Calculated properties

Within rev-vdW-DF2//r2SCAN+rVV10, the etch step *TiCl2 + HCl(g) → *TiCl2-Cl + H (on 1 O) (HCl splitting its H-Cl bond; once the site has reacted with 2 HCl) on bare anatase TiO2(001) (1.28 nm² cell) (remark: not checked against measurements; the reference surface relaxed to a lower form; the surface is metastable, as it has a lower form) is found to have an E_ads of the reactant prior to reaction (more negative = stronger binding) of -0.23 eV and a reaction energy from the separated reactants to the product of -0.63 eV.

Within rev-vdW-DF2, the reaction Rh(acac)(cod)* → Rh(cod)* + acac* on Rh(111) precovered with 11.4 Al per nm² (1.57 nm² cell, acac: acetylacetonate, cod: 1,5-cyclooctadiene) (remark: the layer has a lower arrangement that the search missed; the search may have missed a lower arrangement of the layer) is found to have a breaking Rh-O bond distance at the TS of 3.22 Å, an imaginary frequency of the transition state (magnitude, rigid slab) of 59 cm^-1, a net QTAIM charge on the adsorbate in the transition state of -3.81 e and an E_ZPE(TS) − E_ZPE(IS) of -0.02 eV.

AlAs (F-43m) (under [111] uniaxial compressive stress) was studied in r²SCAN, where its transverse strain along [1-10] at 0.8% compressive strain equals 0.2 %, its transverse strain along [1-10] at 2% compressive strain equals 0.4 %, its transverse strain along [1-10] at 4% compressive strain equals 0.8 %, its transverse strain along [1-10] at 6% compressive strain equals 1.3 %, its transverse strain along [1-10] at 8% compressive strain equals 1.8 % and its transverse strain along [1-10] at 10% compressive strain equals 2.3 %.

Within HSE, a W dopant on a Hf site in ordered Hf0.5Zr0.5O2 (Pc) (polar orthorhombic phase, Hf and Zr in alternate (001) planes, charge -1, spin 3/2, about C1 symmetry, nucleus: Zr with 7 O at 2.05 to 2.24 Å, 3.41 Å from the atom with the most spin) is found to have an integrated spin magnetization in the atom's Voronoi volume of 0.008 electrons, a s-orbital spin population in the atom's PAW sphere of 0.003 electrons and an integrated d spin density inside the atomic PAW sphere of 0.005 electrons.

Within TASK, interstitial hydrogen close to the interface between HfO2 and GaN(0001) (interface 1: amorphous HfO2 on the (0001) Ga-terminated face of GaN, site 3.9 Å into the HfO2, bonded to 1 O at q = +1, to 3 Hf at q = -1) (remark: one site in one model; one charge is only metastable; includes a wider rearrangement of the stack; its depth differs with its charge; the same calculation in HSE06 missed its lab check) is found to have a trap energy ET − EV for the +1/-1 transition, with respect to the GaN valence band of 3.27 eV.

Within LAK on r2SCAN geometries, an O atom (bonded to 1 Ga and 3 Zn; 2.77 Å from the defect) at an O vacancy holding two H (charge 0; as two H on metals; the missing O was bonded to 1 Ga and 3 Zn; nearest metals Zn at 1.6 Å, Ga at 2.0 Å, Zn at 2.2 Å, Zn at 2.3 Å and Ga at 3.3 Å) in a-Ga-Zn-O (cation ratio Ga:Zn = 1:5) (remark: such values missed their lab check; a learned potential made the glass) is found to have a ¹⁷O quadrupole coupling constant (C_Q) of 2.85 MHz.

Within HISS, interstitial H near the interface of Al2O3 on Si(001) (6.3 Å into the amorphous Al2O3 from interface 1, the upper (001) face of Si against Al2O3, bonded to 1 O at charge +1, bonded to 2 Al at charge -1, Fermi level at the VBM of Si, against H2 molecules) (remark: one site in one model; its depth differs with its charge; not checked against measurements) is found to have a defect formation energy in charge state -1 of 1.78 eV.

the aqueous reaction S(O)2(OH)(OOH) + H16OSi10 (SMILES O[Si]12[SiH2][SiH]3[SiH2][SiH]([SiH2][SiH]([SiH2]3)[SiH2]1)[SiH2]2) → H2SO4 + H16O2Si10 (SMILES O[Si]12O[SiH2][SiH]3[SiH2][SiH]([SiH2][SiH]([SiH2]3)[SiH2]1)[SiH2]2) (in pure water, 1 M undissociated molecules, continuum solvation only) was studied in PBE0-D3(BJ)/SMD//B3LYP-D4 (remark: checked against only a few measurements), where its reaction free energy at 25 °C equals -494.6 kJ mol⁻¹.

Within HISS, interstitial H near the interface of amorphous Al2O3 on SnO(001) (0.2 Å into the SnO from interface 1, bonded to 1 O at charge +1, bonded to 1 Sn at charge -1) (remark: one site in one model; the same calculation in HSE06 missed its lab check) is found to have a Hubbard U of the defect level, U_eff, with q = 0 as the middle charge state of -2.45 eV.

Within GGA-PBEsol, Ni3Al (Pm-3m) (L1_2 structure, uniaxial tension along [100], all other stress components relaxed) (remark: past the first instability in PBEsol) is found to have a ρv² of the slowest elastic wave at 12.5% elongation of -2.6 GPa, a ρv² of the slowest elastic wave at 20% elongation of -16.7 GPa and a ρv² of the slowest elastic wave at 30% elongation of -24.6 GPa.

Within rev-vdW-DF2, the reaction TiCpCl3* + SiI3* → TiCpCl2* + SiClI3* on Si-terminated C49-TiSi2(021) (axes a < c < b) (remark: this method missed its lab check; an adsorbed state has a lower form, perhaps behind a barrier; the surface itself rearranges; an adsorbate has partly split; only an estimate, as no saddle converged; further bonds break past the saddle) is found to have an activation barrier with respect to the separately adsorbed reactants of 0.55 eV.

Within PBEsol ΔSCF on r2SCAN+rVV10 geometries, a C atom (in a molecule with no bond to the surface; bonded to 3 H and C; one of 3 alike) of intact adsorbed tBuOH on hydroxylated α-cristobalite SiO2(101) (single silanols, 4.9 OH/nm²) (at a coverage of 0.61/nm²) (remark: not checked against measurements) is found to have a core-level C 1s binding-energy shift (relative to C bonded to 3 H and C in gaseous tBuOH) of 0.11 eV.

Within RPBE//rev-vdW-DF2, the dissociation of adsorbed SiHI2 into adsorbed SiI2 and H on the Cl-covered, Si-terminated Mo3Si(110) surface (4.4 Cl nm⁻²) (periodic surface cell of 1.35 square nanometres) (remark: not checked against measurements; the layer rearranges into a higher form than its reference, and a lower one may exist) is found to have an energy of reaction with all species adsorbed separately of 0.15 eV.

Within PBEsol on HSE06 geometries, an Au dopant on a Si site in 3C-SiC (F-43m) (3C polytype, charge 0, spin 3/2, about Td symmetry, nucleus: Si with 4 C at 1.89 Å, 5.34 Å from the atom with the most spin, mean of 12 alike) is found to have an integrated spin magnetization in the atom's Voronoi volume of 0.001 electrons.

Within RPBE//rev-vdW-DF2, the reaction Al(CH3)2Cl* → Al(CH3)Cl* + CH3* on Al-terminated θ-CuAl2(001) precovered with 8.2 Cl per nm² (1.46 nm² cell) (remark: the surface itself rearranges; the layer rearranges into a higher form than its reference, and a lower one may exist; only an estimate, as no saddle converged; the reactant is unbound in this method, so this means little) is found to have a forward barrier Ea,fwd, referenced to the adsorbed reactant of 3.24 eV.

A Rh interstitial in GaN (net charge +3 e) was studied in r²SCAN (remark: such values missed their lab check, which had only other elements), where its Ga 2p ΔBE (initial state, defective minus perfect crystal, 3-atom average at 2.3 Å from the defect center) equals 2.07 eV, its Ga 2p ΔBE (initial state, defective minus perfect crystal, 2-atom average at 2.7 Å from the defect center) equals 1.35 eV, its initial-state Ga 2p core-level binding energy shift relative to the pristine crystal for an atom 2.8 Å from the defect center equals 1.35 eV and its Ga 2p ΔBE (initial state, defective minus perfect crystal, 3-atom average at 3.8 Å from the defect center) equals 1.10 eV.

The O-vacancy pair (O_i–v_Al) in Al6Re (Cmcm) (vacant Al 8e position) was studied in PBEsol + defect scattering theory (remark: not checked against measurements; only the initial slope, as a whole at.% may add far less; probably only metastable against splitting into two defects), where its Tr(Δρ0)/(3c) (c → 0) equals 61.3 μΩ cm per at.%.

An In atom (bonded to 4 O and 1 H; to 5 O without the defect; 1.97 Å from the defect) at an O vacancy holding one H (charge -1; as H on metal; the missing O was bonded to 3 In and 1 Zn; nearest metals In at 2.0 Å, Zn at 2.2 Å, In at 2.3 Å, In at 2.3 Å and Ga at 3.0 Å) in amorphous 3:1:1 indium-gallium-zinc oxide was studied in LAK on r2SCAN geometries (remark: such values missed their lab check, which had only other elements; a learned potential made the glass; it may ionize in a larger cell; metals trap two of the electrons, and in HSE06 such forms are almost never as stable as charge +1; includes a lasting rearrangement of the glass; the sign means little, as η is near 1), where its ¹¹⁵In quadrupolar coupling constant C_Q equals 182 MHz.

Within DD-RSH-CAM, Fe on Y's site in cubic Y2O3 (Ia-3) (on the 8a site with 6 O neighbours at a mean 2.28 Å) is found to have a minimum Fe–O interatomic distance in charge state -1 of 2.25 Å, an off-centre displacement of the Fe atom at charge -1 of 0.04 Å, a minimum Fe–O interatomic distance in charge state -2 of 1.99 Å and an off-centre displacement of the Fe atom at charge -2 of 0.90 Å.

CoCp2 adsorbed on bare β-Si3N4(0001) (coverage 0.67 × 10¹⁴ cm⁻², molecular state) was studied in ωB97M-V//r2SCAN+rVV10 (remark: not checked against measurements; partly dissociated, with a bond stretched by over 18%; the surface is metastable, as it has a lower form), where its adsorption energy (negative if bound) equals -3.79 eV.

Within HISS, hydrogen interstitial in low-density a-InGaZnO4 with a density of 4.75 g cm⁻³ (sample #3, 168 atoms) (remark: a learned potential made the glass; the activation energy is too high, to judge by measurements) is found to have a minimax barrier for long-range diffusion starting at the lowest-energy site, charge state +1 of 1.74 eV.

Within r2SCAN on r2SCAN+rVV10 geometries, an O atom (bonded to Ru; one of 3 alike) of intact adsorbed RuO4 on fluorinated monoclinic HfO2(001), with 7.6 bridging F per nm² (coverage 0.95 per nm²) (remark: one of several forms of this termination; the surface is metastable, as it has a lower form) is found to have a ground-state partial charge on O from Bader analysis of -0.51 e.

Within r2SCAN+rVV10//rev-vdW-DF2, SiH2Cl2 on Si-terminated tetragonal WSi2(112) in the presence of preadsorbed chlorine (8.0 × 10¹⁴ atoms/cm²) (periodic surface cell of 1.24 square nanometres) (remark: the same calculation in rev-vdW-DF2 missed its lab check on clean surfaces; the surface itself rearranges; the layer rearranges into a lower form than its reference; the layer has a lower arrangement that the search missed; may include a further rebuilding of the surface) is found to have an adsorption energy E_ads (negative = bound) of -0.34 eV and a change in adsorption energy relative to the clean surface (positive = weaker binding) of 0.05 eV.

Within binary-encounter-Bethe (BEB) theory on G0W0 levels//ωB97X-D3(BJ), gaseous SiOF(OH) (name: fluoro(hydroxo)oxosilicon) (remark: this method missed its lab check) is found to have a peak electron-impact TICS of 7.09 Å².

Within rev-vdW-DF2, CO_S in free-standing monolayer 1T-SnS2 (remark: such values missed their lab check) is found to have a (1+/0) thermodynamic transition level above the valence band edge of 0.63 eV, a (1+/0) thermodynamic transition level below the conduction band edge of 0.85 eV, a vacuum-referenced (+1/0) charge transition level of -6.31 eV, a (0/1−) thermodynamic transition level above the valence band edge of 1.76 eV, a (0/1−) thermodynamic transition level below the conduction band edge of -0.27 eV and a vacuum-referenced (0/-1) charge transition level of -5.19 eV.

Within rev-vdW-DF2, a bilayer of BiTeI (Te-Bi-I from the bottom) sliding from AbC AbC to AbC BcA stacking (stacking listed bottom to top, anions in uppercase) (remark: not checked against measurements) is found to have a cell parameter a (kept at the isolated-layer value) of 4.354 Å, a change in the vacuum-to-vacuum electric potential difference, top minus bottom of 20.1 mV and a 2D ferroelectric polarization (half the magnitude of the out-of-plane dipole change per area on switching) of 0.089 pC/m.

Within HISS, a missing Sb atom in GaSb (spin state with total moment 1 μB for defect charge 0 and 0 μB for defect charge -1) (remark: one charge is never the lowest (negative U); the same atoms are lower as another defect; this method missed its lab check) is found to have a (0/1−) thermodynamic transition level above the valence band edge of 0.64 eV and a (0/1−) thermodynamic transition level below the conduction band edge of 0.44 eV.

The band of the up-and-down vibration of H bonded to three Mo (mixed with the in-plane vibration of H bonded to three Mo; one mode per cell) at the reacting site before the step C5H5* + H* → CpH (earlier: CpH dissociates at a bond to H) on bare (110)-oriented Mo (slab model with a cell area of 1.1 nm²) was studied in r2SCAN+rVV10, where its contribution of the assigned motion to the band equals 67 %.

Within r2SCAN+rVV10//rev-vdW-DF2, the dissociation of adsorbed CHCHO into adsorbed C2H2 and O on Ir(100) (remark: the same calculation in rev-vdW-DF2 missed its lab check) is found to have a forward barrier Ea,fwd, referenced to the adsorbed reactant of 0.98 eV.

A Zn atom (bonded to 4 O; 3.87 Å from the defect) at an O vacancy (charge 0; the missing O was bonded to 1 In, 1 Ga and 2 Zn; nearest metals Zn at 1.6 Å, Zn at 1.6 Å, In at 2.0 Å, Ga at 2.3 Å and Zn at 3.3 Å) in amorphous In-Ga-Zn oxide (In:Ga:Zn = 2:1:3) was studied in r²SCAN (remark: not checked against measurements; a learned potential made the glass; with the core hole its sign may differ), where its ΔEB(Zn 1s, initial state) with respect to the pristine-film Zn average equals -0.03 eV and its initial-state contribution to the Zn 1s binding energy shift, referenced to the same atom with no defect present equals 0.07 eV.

An In atom (bonded to 6 O; 3.50 Å from the defect) at an O vacancy holding two H (charge +2; as one H on metal and a hydroxyl; the missing O was bonded to 2 Ga; nearest metals Ga at 1.8 Å, Ga at 2.0 Å, Ga at 2.7 Å, In at 3.3 Å and In at 3.5 Å) in a-In-Ga-O (cation ratio In:Ga = 1:2) was studied in r²SCAN (remark: not checked against measurements; a learned potential made the glass; without the cell's charged background, about 0.2 eV higher per unit of positive charge; with the core hole its sign may differ), where its ΔEB(In 1s, initial state) with respect to the pristine-film In average equals -0.40 eV and its initial-state contribution to the In 1s binding energy shift, referenced to the same atom with no defect present equals 0.19 eV.

A random distribution of Cu on the Al sublattice of Al (Fm-3m) (12.0 defects per 100 lattice sites) was studied in LDA on PBEsol geometries, where its Fermi-level DOS per atom equals 0.38 states/(eV atom).